TPSS gives nickel molybdenum tungsten silicide (Ni2MoWSi8) (space group C222) (remark: doubtful: it includes the strain energy of another functional's geometry) an E_form of -0.1 eV/atom. LDA gives lead hafnium zirconium oxide (Pb3HfZr2O9) (space group P3m1) (remark: doubtful: it includes the strain energy of another functional's geometry) an E_form of -2.8 eV/atom.